First-principles data

Q: What does PBE0-D3(BJ) on r²SCAN+rVV10 geometries give for the reaction Si-CH3 + HF → Si-F + CH4 of one molecule with one Si-CH3 bond in organosilicate glass (SiCOH) in porous form (methyl:Si = 2:3, cell formula Si27C18O45H54) (at one 1.84 Å bond picked as typical, with the attacked Si bonded to 3 O and 1 C, and the leaving C to 3 H and 1 Si at angles of 110°, 111° and 112° to the bond) (remark: the glass is a bond-switching model)?
A: The computed gap of the cell at Γ (before the molecule comes) is 7.77 eV, the computed gap of the cell at Γ (with the molecule beside it, before it reacts) is 7.70 eV, the computed gap of the cell at Γ (at the transition state) is 7.72 eV and the computed gap of the cell at Γ (in the product) is 7.83 eV.

Q: What does PBE0-D3(BJ) on r²SCAN+rVV10 geometries give for the reaction Si-H + H2 → Si-H + H2 of one molecule with one Si-H bond in hydrogenated amorphous silicon carbonitride (SiCN:H) with 39% H (modelled as Si36N22C28H54) (at one 1.48 Å bond picked for a low transition state, with the attacked Si bonded to 1 H and 3 C, and the leaving H to 1 Si) (remark: the glass is a bond-switching model; the highest of 2 saddles)?
A: The computed gap of the cell at Γ (at the transition state) is 5.24 eV.